When Cs2Te3 (Cmc21) is calculated with PET-OMat-S (machine-learned potential), the volume per atom is 48.3 A^3/atom.